First-principles data

According to HISS, TiSe in P63/mmc has a DOS near E_F (about ±0.2 eV) of 0.339 states/eV per atom and a ⟨v_F⟩ of 2.896 10⁵ m/s.
At the HSE06 level, orthorhombic Ge1 Mo1 Ti1 in Pmm2, #25 (constrained to the TiNbGe lattice) shows a DOS near E_F (about ±0.2 eV) of 0.373 states/eV per atom.